[r2SCAN+rVV10] hexagonal LiCaAs (space group P-62m): elastic shear modulus = 41 GPa, tensile modulus = 96 GPa